monoclinic GaAgCa2N (space group P21/m) was studied in N12 (remark: doubtful: it includes the strain energy of another functional's geometry), where its E_form equals -0.44 eV atom⁻¹.
Within DFT-LDA, monoclinic ordered AgAlS1.5Te0.5 (space group C2) is found to have an E_form of -0.68 eV atom⁻¹.
Within r²SCAN, an ultrathin sheet of monoclinic GaTaOCl4 (space group C2) (1 layer) (remark: doubtful: it includes the strain energy of another functional's geometry) is found to have an E_form of -1.66 eV atom⁻¹.
Within HSE, Ca4FeMn2C5 (space group C2/m) (remark: doubtful) is found to have an E_form of 0.06 eV atom⁻¹.
orthorhombic AlZr3N (space group Cmcm) was studied in PET-OMAD-S (machine-learned potential), where its E_form equals -1.08 eV atom⁻¹.
cubic Cr23C6 (space group Fm-3m) was studied in optB88-vdW (remark: doubtful: it includes the strain energy of another functional's geometry), where its E_form equals -0.11 eV atom⁻¹. Experiment gives it a formation enthalpy of -364.84 kJ/mol, or -0.13039 eV/atom.
monoclinic La2W3O12 (lanthanum(III) tungstate) (space group C2/c) was studied in GGA-PBEsol, where its E_form equals -2.69 eV atom⁻¹. Measurements on it find a formation enthalpy of -4540 kJ/mol.
Within mBEEF, Al2SiTe (space group I-42d) (remark: doubtful: it includes the strain energy of another functional's geometry) is found to have an E_form of -0.24 eV atom⁻¹.